{"formula": "L12 scandium trialuminide", "case": "-0.75% biaxial strain in the (001) plane", "xc": "PBE", "density of electronic states g(E) within roughly 0.2 eV on either side of the Fermi level [states/eV per atom]": 0.324, "mean carrier speed at the Fermi energy [10⁵ m/s]": 7.223, "strain energy [meV per atom]": 1.242, "mean in-plane normal stress in the tension-positive convention [GPa]": -1.543}
{"formula": "TiSnSi2O8", "sg": "Pmmm", "xc": "PBEsol", "cell volume per atom [A^3/atom]": 10}